DFT results

* In3Pt7 (C2/m): SevenNet-0 (machine-learned potential) formation energy per atom -0.39 eV atom⁻¹
* CdCu2GeS4 (Aem2): r2SCAN formation energy per atom -0.50 eV atom⁻¹
* AgAuCuIn (Pmm2): LDA (remark: doubtful: it includes the strain energy of another functional's geometry) formation energy per atom -0.06 eV atom⁻¹
* Co2Ga3HfNi2 (P-4m2): MACE-MPA-0 (machine-learned potential) formation energy per atom -0.39 eV atom⁻¹
* CuMg4Pd3 (Cmmm): PBEsol formation energy per atom -0.54 eV atom⁻¹
* GeN2Sn3 (P6_3/mmc): r2SCAN formation energy per atom 0.49 eV atom⁻¹
* Mn2W5 (C2/m): PBEsol formation energy per atom 0.13 eV atom⁻¹
* AlFeTa3V7 (P3m1): r2SCAN formation energy per atom -0.10 eV atom⁻¹
* F5GaZn (Immm): HSE06 formation energy per atom -2.61 eV atom⁻¹
* CoGa4Sc5 (P4/mmm): vdW-DF2 (remark: doubtful: it includes the strain energy of another functional's geometry) formation energy per atom -0.42 eV atom⁻¹
* CO2 (P4_2/mnm), P42/mnm starting geometry: GAM (remark: doubtful: it includes the strain energy of another functional's geometry) formation energy per atom -1.31 eV atom⁻¹
* PdTe (Fm-3m): PBEsol formation energy per atom -0.29 eV atom⁻¹ [expt.: PdTe (P63/mmc): formation enthalpy = -9 kcal/mol, or -0.195 eV/atom (298 K)]
* Co3CuMoTa (R3m): r²SCAN+rVV10 formation energy per atom 0.00 eV atom⁻¹
* O6PdY2Zn (R-3): MACE-MPA-0 (machine-learned potential) formation energy per atom -2.26 eV atom⁻¹
* C2Ca (P-1), initial symmetry P-1, configuration 1: r2SCAN (remark: doubtful: it includes the strain energy of another functional's geometry) formation energy per atom -0.21 eV atom⁻¹ [expt.: C2Ca (C11, I4/mmm): formation enthalpy = -59.8 kJ/mol (298 K)]
* Li4Sc4SeTe7 (R3m): LDA (remark: doubtful: it includes the strain energy of another functional's geometry) formation energy per atom -1.26 eV atom⁻¹
* SSe3Sn5Te (I4mm): r2SCAN formation energy per atom -0.35 eV atom⁻¹
* Ca2O4V (I-42d), ferromagnetically ordered: SCAN+rVV10 formation energy per atom -3.11 eV atom⁻¹
* W2TiVO8 (Cmmm): HSE06 (remark: not the ground state) formation energy per atom -2.43 eV atom⁻¹
* Na2ScSe4Ti (P2/m): PBEsol formation energy per atom -1.37 eV atom⁻¹
* CdO2Pb4S12Sr4Zn (P-4): PBEsol formation energy per atom -0.99 eV atom⁻¹
* Ba2BiMg2OP (Cm): r2SCAN formation energy per atom -1.54 eV atom⁻¹
* Cd4Mg3Se7 (R3m): PBEsol formation energy per atom -0.84 eV atom⁻¹
* N4Rb2TiW (I-4): r²SCAN+SOC formation energy per atom -0.98 eV atom⁻¹
* HInNaP (P6_3mc): PET-MAD-S 1.6 (machine-learned potential) formation energy per atom -0.35 eV atom⁻¹
* C2Sc3Y3 (C2/m), C2/m chemical order, 50% hetero-pairs: TM (remark: doubtful: it includes the strain energy of another functional's geometry) formation energy per atom -0.26 eV atom⁻¹
* C3Nb3Ta (R3m): MS-PBEl (remark: doubtful: it includes the strain energy of another functional's geometry) formation energy per atom -0.57 eV atom⁻¹
* AlBiS (C2/m): r²SCAN+rVV10 (remark: doubtful: it includes the strain energy of another functional's geometry) formation energy per atom -0.63 eV atom⁻¹
* AgMgPt4 (F-43m): PET-OMat-S (machine-learned potential) formation energy per atom -0.29 eV atom⁻¹
* Mg2Pt3Y2 (R-3m): OFR2 (remark: doubtful: it includes the strain energy of another functional's geometry) formation energy per atom -0.96 eV atom⁻¹
* HfH2Te2 (C2/m): rev-vdW-DF2 formation energy per atom -0.46 eV atom⁻¹
* HLaO (R-3m): MACE-MPA-0 (machine-learned potential) formation energy per atom -2.36 eV atom⁻¹